non-crystalline In-Ga oxide of metal composition In:Ga = 1:1, Ga atom (bonded to 4 O; 2.56 Å from the defect) at interstitial H (charge -1; as a hydroxyl; nearest metals Ga at 2.3 Å, Ga at 2.6 Å, In at 2.6 Å, Ga at 2.7 Å and In at 2.7 Å) by LAK on r2SCAN geometries (remark: such values missed their lab check; a learned potential made the glass; metals trap two of the electrons, and in HSE06 such forms are almost never as stable as charge +1; includes a lasting rearrangement of the glass) → ⁷¹Ga quadrupole coupling constant (C_Q) -15.2 MHz